Computed values

compound  case  theory  remark  static dielectric constant perpendicular to c at fixed strain  static relative permittivity εr along c at constant strain
wurtzite GaN co-doped with Zn (16.7% of cation sites) and Ge (16.7% of cation sites)  relaxed lattice parameters and positions (zero stress), one Ga32Zn8Ge8N48 SQS, no configurational averaging  r2SCAN meta-GGA  not checked against measurements  10.23  11.21
wurtzite Al0.75Sc0.25N co-doped with Ca (4.17% of cation sites) and Si (4.17% of cation sites)  relaxed lattice parameters and positions (zero stress), one Al32Sc12Si2Ca2N48 SQS, no configurational averaging  r2SCAN+rVV10  -  9.35  12.41
wurtzite AlN co-doped with Zn (16.7% of cation sites) and Si (16.7% of cation sites)  film orientation (0001), -3% biaxial strain, Al32Zn8Si8N48 simulation cell, one quasi-random structure  r2SCAN meta-GGA  not checked against measurements  8.03  9.32
wurtzite-type Al0.67Sc0.33N with yttrium substituted on 16.7% of the cation sites  film orientation (0001), +3% biaxial strain, Al24Sc16Y8N48 simulation cell, one quasi-random structure  r2SCAN+rVV10  not checked against measurements; functionals disagree widely  11.32  20.76
wurtzite-type AlN with gadolinium substituted on 33.3% of the cation sites  film orientation (0001), -2% biaxial strain, Al32Gd16N48 simulation cell, one quasi-random structure  r2SCAN+rVV10  not checked against measurements  10.90  12.75
wurtzite-type AlN with scandium substituted on 50% of the cation sites  relaxed lattice parameters and positions (zero stress), one Al24Sc24N48 SQS, no configurational averaging  HSE06 hybrid DFT  -  9.95  17.71
wurtzite GaN with Ca on 16.7% of the cation sites and Si on 16.7% of the cation sites  (0001) film at -2% biaxial strain, one quasi-random Ga32Ca8Si8N48 cell  DFT-LDA  not checked against measurements  10.36  11.90
wurtzite AlN co-doped with Ca (8.33% of cation sites) and Hf (8.33% of cation sites)  film orientation (0001), -1% biaxial strain, Al40Ca4Hf4N48 simulation cell, one quasi-random structure  r2SCAN meta-GGA  not checked against measurements  8.61  10.72